HHgOF (Pnma, no. 62)
functional: DFT (r2SCAN)
CBM effective mass: 0.41 m_e

Sc₂IrCu (Fm3̄m, no. 225)
functional: DFT (r2SCAN)
lowest optical-branch frequency at the BZ center (negative for an imaginary mode): 104.9 1/cm

InAu₂AsS₄ (P1, no. 1)
functional: DFT (r2SCAN)
remark: without LO-TO splitting
top zone-centre optical mode: 367 1/cm

NbV₃O₁₀ (Pm, no. 6)
functional: rVV10
bulk modulus B0: 99 GPa

Al₂Ga₄As₃Sb₃ (P3m1, no. 156)
functional: PET-OMat-S+D3(BJ) (machine-learned potential)
lowest optical-branch frequency at the BZ center (negative for an imaginary mode): 29.39 1/cm
lattice thermal conductivity at 300 K, averaged over x, y and z: 16.44 W/m-K
κL perpendicular to c at 300 K: 18.76 W/m-K
lattice thermal conductivity in the c direction at 300 K: 11.80 W/m-K
average lattice thermal conductivity of the isotopically pure crystal at 300 K: 16.72 W/m-K

LiPbF₃ (R3m, no. 160)
functional: PET-MAD-S 1.6 (machine-learned potential)
formation energy: -2.82 eV atom⁻¹

Ti₃CN₂ (I4/mmm, no. 139)
functional: DFT-PBEsol
volume: 9.5 Å³/atom

Mg₆AlSn (Amm2, no. 38)
functional: BLYP
volume: 23.0 Å³/atom

Ba₂Cu₂HfSe₃S₂ (C2/m, no. 12)
functional: DFT-PBEsol
Voigt–Reuss–Hill shear modulus: 28.60 GPa
isotropic Young's modulus in the Voigt–Reuss–Hill (VRH) scheme: 73.37 GPa
max. Γ phonon freq. (computed cell): 293.4 1/cm
enthalpy of mixing ΔH_mix from the C2/m end members Ba₂Cu₂HfS₅ and Ba₂Cu₂HfSe₅: 5.447 meV atom⁻¹
polycrystalline Poisson's ratio ν (Hill average): 0.283
longitudinal sound velocity vl (polycrystalline): 3.841 km s⁻¹

ordered Ge₀.₂₅Sn₀.₅Si₀.₂₅ (Cm, no. 8)
functional: DFT (r2SCAN)
ρ_calc: 4.745 g/cm3
⟨dNN⟩: 2.557 Å
unit cell dimension a: 10.74 Å
cell parameter along the b axis: 4.285 Å
c lattice constant: 10.29 Å
cell angle beta (conventional cell): 90.08 deg

ordered Ta₀.₇₅Nb₀.₂₅CoGe (P4̄3m, no. 215), +0.5% [110] uniaxial strain
functional: hybrid DFT (HSE06)
volume: 15.0 Å³/atom

BiAlF6 (R-3), at 12 GPa
functional: PET-MAD-S 1.6 (machine-learned potential)
lowest optical-branch frequency at the BZ center (negative for an imaginary mode): 77.72 1/cm

Hf2SnSSe5 (Cm), +3% uniaxial strain along [010], other dimensions held
functional: HSE06+D3(BJ)
calculated bandgap energy: 0.37 eV

NaLi₂Zr₃Rh₃Sn₃ (Imm2, no. 44), at 9 GPa
functional: DFT (r2SCAN)
lowest optical-branch frequency at the BZ center (negative for an imaginary mode): 107.5 1/cm

Zn₃PtSn₈ (Pm3̄m, no. 221)
functional: vdW-DF3-opt1
formation energy: -0.03 eV atom⁻¹

MoWC2 (P-1)
functional: DFT (r2SCAN)
density of states N(E) averaged over approximately EF ± 0.4 eV: 0.448 states/eV per atom
max. Γ phonon freq. (computed cell): 656.1 1/cm
enthalpy of mixing ΔH_mix from the Cmcm end members WC and MoC: -5.119 meV atom⁻¹